MgZnTiO4 [Imma]
functional: a calculation of effective masses (r²SCAN on HSE06's structure, without spin-orbit coupling)
r2SCAN-calculated average m_h*: 1.92 mₑ
DOS effective mass of electrons m_de: 1.08 mₑ
minimum directional electron effective mass: 0.82 mₑ
heaviest principal electron mass: 1.96 mₑ
interband spacing to the next-higher band at the electron band edge: 0.68 eV
density of states effective mass of holes m_dh: 2.75 mₑ

rubidium hydride [Cmcm]
functional: a calculation of effective masses (r²SCAN on HSE06's structure, without spin-orbit coupling)
r2SCAN-calculated average m_h*: 1.37 mₑ
DOS effective mass of electrons m_de: 0.76 mₑ
minimum directional electron effective mass: 0.42 mₑ
heaviest principal electron mass: 0.59 mₑ
interband spacing to the next-higher band at the electron band edge: 0.00 eV
density of states effective mass of holes m_dh: 2.35 mₑ

lead(II) oxide [P4/nmm]
functional: a calculation of effective masses (r²SCAN on HSE06's structure, without spin-orbit coupling)
r2SCAN-calculated average m_h*: 1.44 mₑ
DOS effective mass of electrons m_de: 0.82 mₑ
minimum directional electron effective mass: 0.49 mₑ
heaviest principal electron mass: 0.53 mₑ
interband spacing to the next-higher band at the electron band edge: 0.00 eV
density of states effective mass of holes m_dh: 2.92 mₑ

Zn3MgO4 [P3m1]
functional: a calculation of effective masses (r²SCAN on HSE06's structure, without spin-orbit coupling)
r2SCAN-calculated average m_h*: 2.12 mₑ
DOS effective mass of electrons m_de: 0.25 mₑ
minimum directional electron effective mass: 0.25 mₑ
heaviest principal electron mass: 0.27 mₑ
interband spacing to the next-higher band at the electron band edge: 2.43 eV
density of states effective mass of holes m_dh: 4.53 mₑ